LaPaB8 (P42/mnm), plane: (0 0 1), along: 1 0 0 / DFT-PBEsol / ideal shear stress τ_max: 24.4 GPa / shear strain at peak stress: 20 %